Task: estimate the r2SCAN result for the monoclinic β polymorph of Ga2O3 (C2/m) with Ga-site Sn doping (site fraction 4.17%, dopant density 1.6×10²¹/cm³) (periodic array of neutral dopants, site beside 6 O, at the undoped r2SCAN lattice, site symmetry m, no spin-orbit coupling) (remark: not checked against measurements).
Answer: carrier group velocity at the Fermi surface divided by that of the pristine host band, corrected for the array's zone folding 1, spectral weight retained by the unfolded band at EF 95 %, Sn band character at EF 6.4 % and Fermi-surface band character from the original atom on the dopant site, before substitution 2.0 %

Q: What does r2SCAN give for a Zn atom (bonded to 5 O; 3.65 Å from the defect) at interstitial H (charge -1; as a hydroxyl; nearest metals Ga at 2.3 Å, Zn at 2.4 Å, Zn at 2.7 Å, Zn at 2.8 Å and In at 3.0 Å) in amorphous In-Ga-Zn oxide (In:Ga:Zn = 1:3:6) (remark: not checked against measurements; a learned potential made the glass; metals trap two of the electrons, and in HSE06 such forms are almost never as stable as charge +1; without the cell's charged background, about 0.2 eV higher per unit of positive charge; with the core hole its sign may differ)?
A: The initial-state Zn 1s core-level binding energy shift relative to the Zn average in the defect-free film is -0.32 eV and the initial-state Zn 1s core-level binding energy shift relative to the same atom in the defect-free structure is 0.03 eV.

Q: What does r2SCAN give for an H atom (of a hydroxyl; nearest O at 0.975 and 2.14 Å; its O has Ga at 1.90 Å (which has 4 O), Zn at 2.00 Å (4 O)) at an O vacancy holding two H (charge +2; as one H on metal and a hydroxyl; the missing O was bonded to 2 Ga and 1 Zn; nearest metals Ga at 1.9 Å, Ga at 2.0 Å, Zn at 2.9 Å, Ga at 3.3 Å and Ga at 3.3 Å) in amorphous mixed oxide of indium, gallium and zinc in the atomic proportions 1:3:2 (remark: such values missed their lab check, which had only other elements; a learned potential made the glass)?
A: The nuclear quadrupole coupling constant C_Q of ²H is 0.267 MHz and the quadrupole asymmetry parameter η is 0.07.

Task: estimate the HSE06 on r2SCAN+rVV10 geometries result for non-polar orthorhombic (Pbcn) HfO2 with Ta on 6.25% of the cation sites and N on 3.12% of the anion sites (stress-free, one quasi-random Hf30Ta2O62N2 cell) (remark: not checked against measurements).
Answer: ΔE vs. Pca2_1 -13.8 meV per formula unit